Simulation summary

Compound & Symmetry & Method & Remark & Bulk modulus divided by modulus of rigidity & Speed of longitudinal sound waves [km s⁻¹] & Shear wave velocity [km s⁻¹] & Average speed of sound [km s⁻¹] & θ$_{D}$ [K] & Minimum lattice thermal conductivity [W/mK] \\
\hline
Sr3CaS4 & P4/mmm & r²SCAN+rVV10 & - & 1.49 & 5.57 & 3.31 & 3.67 & 368 & 0.77 \\
orthorhombic Ti$_{3}$Cu$_{2}$Zn$_{3}$ & Immm, #71 & r2SCAN & metallic, and in good metals electrons carry most of the heat & 2.03 & 5.52 & 3.01 & 3.36 & 412 & 1.1 \\
monoclinic calcium metatantalate & C2/m, #12 & r2SCAN & - & 1.91 & 5.24 & 2.91 & 3.24 & 403 & 1.1 \\
Ca2MnPd3Sb4 & P-4m2 & r2SCAN & metallic, and in good metals electrons carry most of the heat & 4.73 & 3.84 & 1.56 & 1.77 & 186 & 0.48 \\
rhombohedral Sc$_{4}$MgRhIr$_{2}$ & R$\bar{3}$m, #166 & r2SCAN & metallic, and in good metals electrons carry most of the heat & 2.21 & 5.07 & 2.69 & 3.01 & 346 & 0.86 \\
monoclinic BiPaS$_{4}$ & C2/m, #12 & r²SCAN+rVV10 & - & 1.80 & 3.05 & 1.72 & 1.92 & 190 & 0.40 \\
Ba4SrCa3 & Pmn21 & r2SCAN & metallic, and in good metals electrons carry most of the heat & 1.53 & 2.73 & 1.61 & 1.79 & 139 & 0.23 \\
monoclinic Sr$_{2}$SnMoO$_{6}$ & P2$_{1}$/c, #14 & r2SCAN & - & 2.31 & 6.58 & 3.45 & 3.86 & 487 & 1.4 \\